DFT results

Compound & System & Functional & Theoretical band gap [eV] \\
\hline
WRh8 & (110)-oriented slab, about 11 Å thick ({100} on the underlying cubic axes) & hybrid DFT (HSE06) & 0.00 \\